a free-standing (101) film of 6 cation layers cut from tetragonal (P42/nmc) ZrO2, indexed on a 3.6 × 3.6 × 5.2 Å cell, bare, doped with 1 Ca for Zr and 1 O vacancy per 45 Å² cell, dopants in the second cation layer by r²SCAN+rVV10 (remark: not checked against measurements) -> Ca solution energy with rock-salt CaO as the Ca source and monoclinic ZrO2 as the sink -0.599 eV per Ca, change in vacuum-level discontinuity on dopant incorporation (surface near the dopants minus remote surface) -0.86 eV
isolated slab with 6 metal-atom layers built from bulk ferroelectric Pca21 Hf0.5Zr0.5O2 in the (100) orientation, polar axis c, Hf and Zr in alternate planes, 1×2 cell, bare, doped with 1 Ca for Hf and 1 O vacancy per 51 Å² cell, dopants in the second cation layer at the face with the lower vacuum level before doping by one-shot HSE06 on r²SCAN+rVV10 orbitals and geometries (remark: not checked against measurements; includes a move of the O vacancy to the surface) -> Ca solution energy with rock-salt CaO as the Ca source and monoclinic HfO2 as the sink 0.520 eV per Ca